Calculated properties

## Mn6B2Si (space group #71)
HSE results
density of states within about 0.4 eV of the Fermi energy: 0.573 states/eV per atom

## Ba2P7Br (space group #11), neutral P vacancy (V_P) (site 5 of 5), 40-atom cell
HSE results
remark: doubtful
computed largest energy gap near the Fermi level: 0.812 eV

## Sc3As2S (space group #12)
MS1 results
density of states within about 0.4 eV of the Fermi energy: 0.306 states/eV per atom

## In6Se3S2 (space group #12)
HSE12s results
density of states within about 0.4 eV of the Fermi energy: 0.180 states/eV per atom

## Ge3Si2C3 (space group #42), neutral Ge antisite on the C site (Ge_C) (site 2 of 2), 40-atom cell, from the pure elements
HSE results
defect formation energy: 0.36 eV

## Ba2MgAu6Si (space group R-3m)
LDA results
remark: doubtful
density of states within about 0.2 eV of the Fermi energy: 0.360 states/eV per atom

## Ti2GaC (space group R-3m), (11-20) surface, 4.6 Å film
LDA results
computed bandgap: 0.00 eV

## RbNiInCl6 (space group #149)
GGA-PBEsol results
enthalpy of formation: -1.21 eV/atom

## MgCdZnSe3 (space group P3m1), (11-20) surface, 6.2 Å film
HSE results
computed minimum vertical band gap: 2.878 eV

## Mg2Zr2Ti (space group #139)
GGA-PBEsol results
density of states within about 0.2 eV of the Fermi energy: 0.668 states/eV per atom
modulus of rigidity (Hill average): 37.02 GPa
VRH-averaged elastic modulus E: 93.95 GPa
elastic stiffness c11: 149.6 GPa
elastic stiffness c12: 18.11 GPa
elastic stiffness c13: 44.62 GPa

## In2Al4AsPSb4 (space group #8)
HSE results
computed bandgap: 0.37 eV

## La5NS4 (010) surface (space group #166), 7.9 Å film
HISS results
remark: doubtful: it includes the strain energy of another functional's geometry
γ_surf: 1.06 J m-2

## TiRuSi (100) surface (space group #62), 12.1 Å film
HISS results
computed bandgap: 0.00 eV

## Sc3SnN2 (space group P63/mmc), neutral Sn interstitial, 36-atom cell
r²SCAN results
maximum host-atom displacement Δr_max: 0.750 Å

## silver tricyanomethanide (AgC4N3) (space group #46), Ge incorporated on the C sublattice (Ge_C) (site 3 of 3), 1 in 32
BEEF-vdW results
computed largest energy gap near the Fermi level: 1.801 eV
computed gap between the highest occupied and lowest unoccupied levels: 0.928 eV

## FeB-type titanium monoboride (110) surface, 4.1 Å film
MVS results
density of states within about 0.2 eV of the Fermi energy: 0.653 states/eV per atom

## W3Se2 (space group #139)
r²SCAN+rVV10 results
lattice constant a: 3.182 Å
c-axis length: 17.74 Å
mass per unit volume: 13.12 g cm⁻³
mean nearest-neighbor separation: 2.671 Å
average distance d_avg from Se to the 4 nearest atoms: 2.655 Å

## HfTaGe (space group #129)
GGA-PBEsol results
density of states within about 0.2 eV of the Fermi energy: 0.394 states/eV per atom

## SnGe3 (100) surface (space group #5), 16.7 Å film, hydrogen-capped
BEEF-vdW results
remark: doubtful: it includes the strain energy of another functional's geometry
surface formation energy with respect to the bulk and H2 molecules: 0.484 J m-2

## RuB2 (space group Pmmn), (100) surface, 10.0 Å film
HSE results
density of states within about 0.2 eV of the Fermi energy: 0.184 states/eV per atom

## Rh4Ni (001) surface (space group #139), 18.2 Å film
r²SCAN results
work function φ: 5.16 eV

## LaAg2Al2 (space group P4/nmm)
HSE12s results
density of states within about 0.4 eV of the Fermi energy: 0.527 states/eV per atom

## Ta2Co2AlSb (110) surface (space group #122), 4.1 Å film
r²SCAN results
mean nearest-neighbor separation: 2.355 Å
film thickness measured between the outermost atomic centers: 2.782 Å
minimum distance between any two atoms: 2.249 Å

## Cd4S3Te (space group R3m), (11-20) surface, 10.6 Å film
HSE results
γ_surf: 0.28 J m-2